Ga2 S2 Se1 in Cc, -3% isotropic strain within the (001) plane; DFT (PBEsol); lowest optical phonon at the zone centre (negative if imaginary): 59.94 cm⁻¹
As1 N6 Sb1 in R3, +1.5% [11-20] uniaxial strain, lateral dimensions fixed; r2SCAN meta-GGA (remark: without LO-TO splitting); highest zone-center phonon: 890 cm⁻¹
Pb3 S2 Se3 Sn2 in R3m; SevenNet-0 (machine-learned potential); lowest optical phonon at the zone centre (negative if imaginary): -38.52 cm⁻¹
Cs1 P1 S2 in R-3m; MACE-MPA-0 (machine-learned potential); volume: 25.1 Å³ per atom